First-principles data

H-decorated V_C near the SiO2/polar-face 4H-SiC interface, 3.8 Å into the 4H-SiC from interface 1, the Si face, (0001), of 4H-SiC against SiO2 by TASK (remark: one site in one model; a metastable level in HSE06; the same calculation in HSE06 missed its lab check) → +3/+2 trap level above the valence band edge of 4H-SiC 0.41 eV, +2/+1 trap level above the valence band edge of 4H-SiC 0.19 eV